| crystal | space group | theory | result |
|---|---|---|---|
| Al12Cu7Mg2 | P-6, #174 | r²SCAN | mean net atomic charge of Mg from Bader analysis 1.59 e; mean net atomic charge of Cu from Bader analysis -2.46 e; mean net atomic charge of Al from Bader analysis 1.17 e |
| Ce2N6Sr3U | C2/m, #12 | r²SCAN | mean net atomic charge of Sr from Bader analysis 1.42 e; mean net atomic charge of Ce from Bader analysis 1.92 e; mean net atomic charge of U from Bader analysis 2.32 e; mean net atomic charge of N from Bader analysis -1.74 e |
| Nb4S8Ti | P63/mmc, #194 | r²SCAN | mean net atomic charge of Ti from Bader analysis 1.76 e; mean net atomic charge of Nb from Bader analysis 1.53 e; mean net atomic charge of S from Bader analysis -0.99 e |
| Y2ZrIr2 | Immm | r²SCAN | mean net atomic charge of Y from Bader analysis 1.65 e; mean net atomic charge of Zr from Bader analysis 0.98 e; mean net atomic charge of Ir from Bader analysis -2.13 e |
| NSm | Fm-3m, #225 | r²SCAN | mean net atomic charge of Sm from Bader analysis 1.85 e; mean net atomic charge of N from Bader analysis -1.85 e |
| Ag3Pt13 | Amm2, #38 | r²SCAN | mean net atomic charge of Pt from Bader analysis -0.07 e; mean net atomic charge of Ag from Bader analysis 0.30 e |
| Sn3Te3Y10 | P-62m, #189 | r²SCAN | mean net atomic charge of Y from Bader analysis 1.25 e; mean net atomic charge of Sn from Bader analysis -2.33 e; mean net atomic charge of Te from Bader analysis -1.83 e |
| BCl2H4KZn | P21/m, #11 | r²SCAN | mean net atomic charge of K from Bader analysis 0.89 e; mean net atomic charge of Zn from Bader analysis 1.14 e; mean net atomic charge of B from Bader analysis 1.78 e; mean net atomic charge of H from Bader analysis -0.60 e; mean net atomic charge of Cl from Bader analysis -0.70 e |
| SrYAuTe3 | Pnma | r2SCAN+rVV10 | mean net atomic charge of Sr from Bader analysis 1.48 e; mean net atomic charge of Y from Bader analysis 1.86 e; mean net atomic charge of Au from Bader analysis -0.37 e; mean net atomic charge of Te from Bader analysis -0.99 e |
| BaO2Zn | R-3m, #166 | r²SCAN | mean net atomic charge of Ba from Bader analysis 1.60 e; mean net atomic charge of Zn from Bader analysis 1.01 e; mean net atomic charge of O from Bader analysis -1.31 e |
| GdI6In | C2, #5 | r2SCAN+rVV10 | mean net atomic charge of Gd from Bader analysis 1.88 e; mean net atomic charge of In from Bader analysis 1.23 e; mean net atomic charge of I from Bader analysis -0.52 e |
| CoFe5Ta6 | Immm, #71 | r²SCAN | mean net atomic charge of Ta from Bader analysis 0.84 e; mean net atomic charge of Fe from Bader analysis -0.84 e; mean net atomic charge of Co from Bader analysis -0.88 e |
| B4BaO12Y3 | R32, #155 | r²SCAN | mean net atomic charge of Ba from Bader analysis 1.66 e; mean net atomic charge of Y from Bader analysis 2.32 e; mean net atomic charge of B from Bader analysis 2.42 e; mean net atomic charge of O from Bader analysis -1.53 e |
| LaMg4Ni | Pmma, #51 | r²SCAN | mean net atomic charge of La from Bader analysis 1.00 e; mean net atomic charge of Mg from Bader analysis 0.74 e; mean net atomic charge of Ni from Bader analysis -3.95 e |
| Bi2LaRh | I4/mmm, #139 | r2SCAN+rVV10 | mean net atomic charge of La from Bader analysis 1.50 e; mean net atomic charge of Rh from Bader analysis -0.71 e; mean net atomic charge of Bi from Bader analysis -0.39 e |
| CP2Ta4 | P-62m, #189 | r²SCAN | mean net atomic charge of Ta from Bader analysis 1.30 e; mean net atomic charge of C from Bader analysis -2.01 e; mean net atomic charge of P from Bader analysis -1.59 e |
| Br3EuRb | I4/mcm, #140 | r2SCAN+rVV10 | mean net atomic charge of Rb from Bader analysis 0.88 e; mean net atomic charge of Eu from Bader analysis 1.52 e; mean net atomic charge of Br from Bader analysis -0.80 e |
| Fe7Ga2Sc3 | R-3m, #166 | r²SCAN | mean net atomic charge of Sc from Bader analysis 1.50 e; mean net atomic charge of Fe from Bader analysis -0.50 e; mean net atomic charge of Ga from Bader analysis -0.48 e |
| BaCaGeSe4 | P21/m, #11 | r2SCAN+rVV10 | mean net atomic charge of Ba from Bader analysis 1.49 e; mean net atomic charge of Ca from Bader analysis 1.53 e; mean net atomic charge of Ge from Bader analysis 1.04 e; mean net atomic charge of Se from Bader analysis -1.01 e |
| Fe2La2O7Sr | I4/mmm, #139 | r2SCAN+U | mean net atomic charge of Sr from Bader analysis 1.64 e; mean net atomic charge of La from Bader analysis 2.11 e; mean net atomic charge of Fe from Bader analysis 1.87 e; mean net atomic charge of O from Bader analysis -1.37 e |
| K2LiGeBr5 | Cmc21 | r2SCAN+rVV10 | mean net atomic charge of K from Bader analysis 0.85 e; mean net atomic charge of Li from Bader analysis 0.89 e; mean net atomic charge of Ge from Bader analysis 1.01 e; mean net atomic charge of Br from Bader analysis -0.72 e |
| LaPdSi3 | I4mm, #107 | r²SCAN | mean net atomic charge of La from Bader analysis 1.56 e; mean net atomic charge of Pd from Bader analysis -1.16 e; mean net atomic charge of Si from Bader analysis -0.13 e |
| Mg2Sc7 | P-31m, #162 | r²SCAN | mean net atomic charge of Mg from Bader analysis -0.60 e |
| AlGaSr6 | I4/mmm, #139 | r²SCAN | mean net atomic charge of Sr from Bader analysis 0.66 e; mean net atomic charge of Ga from Bader analysis -1.93 e; mean net atomic charge of Al from Bader analysis -2.02 e |
| CaAg6Al4 | P-6m2 | r²SCAN | mean net atomic charge of Ca from Bader analysis 1.43 e; mean net atomic charge of Ag from Bader analysis -0.92 e; mean net atomic charge of Al from Bader analysis 1.02 e |
| Ca2Ge2Ir | C2/m, #12 | r²SCAN | mean net atomic charge of Ca from Bader analysis 1.36 e; mean net atomic charge of Ir from Bader analysis -1.31 e; mean net atomic charge of Ge from Bader analysis -0.71 e |
| LiMnNaO3 | C2/m, #12 | r2SCAN+U | mean net atomic charge of Na from Bader analysis 0.85 e; mean net atomic charge of Li from Bader analysis 0.91 e; mean net atomic charge of Mn from Bader analysis 1.97 e; mean net atomic charge of O from Bader analysis -1.24 e |
| AuLaSi3Y | Fmmm, #69 | r²SCAN | mean net atomic charge of La from Bader analysis 1.51 e; mean net atomic charge of Y from Bader analysis 1.69 e; mean net atomic charge of Au from Bader analysis -1.59 e; mean net atomic charge of Si from Bader analysis -0.53 e |
| Ca2FePt4Ge3 | P-4m2 | r²SCAN | mean net atomic charge of Ca from Bader analysis 1.45 e; mean net atomic charge of Fe from Bader analysis 0.65 e; mean net atomic charge of Pt from Bader analysis -1.11 e; mean net atomic charge of Ge from Bader analysis 0.30 e |
| Au3Zn13 | Amm2 | r²SCAN | mean net atomic charge of Au from Bader analysis -0.81 e; mean net atomic charge of Zn from Bader analysis 0.19 e |
| Cu2GeIn | P21/m, #11 | r²SCAN | mean net atomic charge of Cu from Bader analysis -0.18 e; mean net atomic charge of In from Bader analysis 0.42 e; mean net atomic charge of Ge from Bader analysis -0.06 e |
| AgBr6Pd2 | C2/c, #15 | r2SCAN+rVV10 | mean net atomic charge of Ag from Bader analysis 0.57 e; mean net atomic charge of Pd from Bader analysis 0.52 e; mean net atomic charge of Br from Bader analysis -0.27 e |